freestanding HfO2 thin film with (111) surfaces and 5 cation layers derived from the cubic P-43m structure, at -6% biaxial strain, bare, held to its symmetry
functional: LDA on r2SCAN+rVV10 geometries
remark: not checked against measurements; keeps its phase only while its symmetry is held
vacuum level at the polarization's positive face minus that at its negative face: -0.30 eV